Calculated properties

When Er at the Cd position (ErCd) in wurtzite cadmium(II) sulfide is calculated with r²SCAN+rVV10 with HSE06 band edges (remark: this method missed its lab check), the maximum stable charge state is 1 e and the lowest stable defect charge state is 0.00 e.

When the etch step (*Si)GeBr3 + H(g) → *Si• + GeHBr3(g) (H• breaking the last Ge-Si back bond, from the Ge side) on mono-H-terminated Si(111), one H per top-layer Si (surface unit cell of 1.15 nm²) is calculated with RPBE//r²SCAN+rVV10 (remark: r2SCAN+rVV10 missed its lab check on barriers; its electronic state is in doubt; semilocal DFT tends to lower or remove radicals' barriers), the Ea,rev (from the adsorbed products) is 1.40 eV and the effective activation energy Ea,eff (largest uphill climb from any state to a later one, desorption included) is 0.36 eV.

We ran LDA on r²SCAN+rVV10 geometries on free-standing GeO2 in the rutile structure (P42/mnm, (001) slab, thickness = 10 cation layers) (2×2 lateral supercell (A = 78 Å²), top and bottom surfaces each carrying 4 H2O) (remark: the same calculation in r2SCAN+rVV10 missed its lab check) and found that its specific surface energy (mean of both faces, relative to the crystal and free H2O at 0 K) is 0.44 J/m^2 and its ΔE per adsorbed H2O with respect to the clean film (negative when adsorption is favored) is -2.497 eV.

When an O atom (bonded to 2 In, 1 Ga and 1 Zn; 3.22 Å from the defect) at an O vacancy (charge +2; the missing O was bonded to 1 In, 1 Ga and 2 Zn; nearest metals Ga at 2.1 Å, Zn at 2.4 Å, In at 2.6 Å, Zn at 2.8 Å and In at 3.1 Å) in amorphous phase of In-Ga-Zn-O with 2:1:2 cation stoichiometry is calculated with r2SCAN (remark: such values missed their lab check; a learned potential made the glass; includes a lasting rearrangement of the glass; the sign means little, as η is near 1), the ¹⁷O quadrupolar coupling constant C_Q is 1.48 MHz and the electric-field-gradient (EFG) asymmetry η is 0.98.